Calculated properties

F$_{i}$ in cubic indium(III) oxide (charge 0, spin 1/2, about C1 symmetry, nucleus: In with 6 O at 2.12 to 2.27 Å, 2.27 Å from the atom with the most spin) was studied in r2SCAN on HSE06 geometries (remark: the isotropic part lacks core polarization), where its ¹¹⁵In isotropic hyperfine constant equals -62.7 MHz and its ¹¹⁵In anisotropic HF coupling A$_{aniso}$ (A∥ = A$_{iso}$ + 2A_aniso) equals -2.04 MHz.
The Al$_{Zn}$-N$_{O}$ associate in IGZO [P2/m] (Ga and Zn ordered in rows, charge +1, spin 1/2, on the O site with 2 Ga and 2 Zn at a mean 2.03 Å, about Cs symmetry, nucleus: In with 6 O at 2.15 to 2.23 Å, 3.19 Å from the atom with the most spin) was studied in DD-PBE0 on HSE06 geometries (remark: the isotropic part lacks core polarization), where its ¹¹⁵In isotropic hyperfine constant equals -20.0 MHz and its ¹¹⁵In anisotropic HF coupling A$_{aniso}$ (A∥ = A$_{iso}$ + 2A_aniso) equals -0.40 MHz.